First-principles data

crystal, symmetry, system, theory, result
Sc3MgIn, No. 63, "vacancy-mediated Sc self-diffusion, path: the easiest", r2SCAN on a learned potential's paths, Em 0.99 eV
rorisite (calcium chloride fluoride), No. 129, "(113) face, Cl-terminated, with Ca beneath, from the bulk band edges", r²SCAN, VBM depth below vacuum 7.38 eV